Calculated properties

formula  space group  system  theory  remark  result
Cu  #225  pair of substitutional ruthenium (replacing copper) and interstitial hydrogen atoms, supercell of 108 sites, pair distance 1.69 Å, 3 shared host neighbours, H with 3 neighbouring Cu  r2SCAN  not checked against measurements  binding energy (positive for attraction) 0.089 eV
wurtzite ZnO alloyed with Ca at 8.33% of the cation sites  -  (0001)-oriented film at +2% biaxial strain, single Zn$_{44}$Ca$_4$O$_{48}$ special quasirandom structure, monodomain  PBEsol  not checked against measurements  piezoelectric coefficient e$_{33}$ 1.75 C/m2; piezoelectric coefficient e$_{31}$ -0.47 C/m2; piezoelectric coefficient e$_{15}$ -0.38 C/m2; substrate-clamped piezoelectric coefficient (e$_{31}$,f) -1.62 C/m2
a-Al$_2$O$_3$-coated WSe$_2$ monolayer  -  O atom (bonded to 3 Al at 1.76 to 1.87 Å; 1.2 Å into the amorphous Al2O3 from the interface) in a stack  r2SCAN ΔSCF on HSE06+D3(BJ) geometries  atoms' shifts narrowly missed their lab check; one small model of the interface  oxygen 1s binding energy minus its average over the interior of the amorphous Al$_2$O$_3$ layer 0.06 eV
W  Im-3m  in uniaxial strain normal to (110), lateral lattice held  RPBE  -  true stress in tension at 18% strain 45.8 GPa; true stress in tension at 21% strain 48.1 GPa
bare Mo(110) surface  -  reaction AlMe3 → C3H8Al* + H* (by C-H scission; AlMe3 = trimethylaluminium), surface cell area 1.12 nm², p = 10 Pa  transition-state theory on rev-vdW-DF2//r2SCAN+rVV10  this method missed its lab check on sticking probabilities; a lower path may exist; a lower, reacted state exists; with estimated vibrations  E$_a$(from adsorbed state, 250 °C) in the Arrhenius rate law 0.46 eV; log10(k/s⁻¹) from the adsorbed state at 250 °C 9.2; log k$_b$ (base 10, backward reaction, s⁻¹) at 250 °C -1.0; log10 of the reaction probability per surface collision at 250 °C 0.0
isolated neutral Fe–Br atom pair  -  lowest electronic state found, head-on collision, vs. center-of-mass energy  scalar-relativistic CCSD(T)  not checked against measurements  minimum internuclear distance at a collision energy of 10 eV 1.479 Å; minimum internuclear distance at a collision energy of 30 eV 1.270 Å; minimum internuclear distance at a collision energy of 100 eV 1.014 Å; minimum internuclear distance at a collision energy of 300 eV 0.794 Å; minimum internuclear distance at a collision energy of 1000 eV 0.566 Å
a-InGaZnO$_4$ model prepared by cooling at 270 K/ps  -  O atom (bonded to 2 In and 1 Ga; 2.55 Å from the defect) at an O vacancy holding one H (charge +1; as H on metal; the missing O was bonded to 2 In and 2 Ga; nearest metals Ga at 1.9 Å, In at 2.2 Å, Ga at 2.6 Å, In at 2.8 Å and In at 3.5 Å)  HSE06 on r2SCAN geometries  such values missed their lab check; a learned potential made the glass  ¹⁷O quadrupolar coupling constant C_Q 4.95 MHz
a-In–Ga–Zn–O with cation ratio In:Ga:Zn = 1:1:2  -  O atom (neighbours Ga at 1.80 Å (which has 4 O), Ga at 1.84 Å (4 O), Zn at 2.07 Å (4 O)), undefected host, quenched structure no. 2  r2SCAN  not checked against measurements; a learned potential made the glass  O 1s XPS binding energy shift (initial-state approximation) referenced to the mean of all O sites in the defect-free film 0.20 eV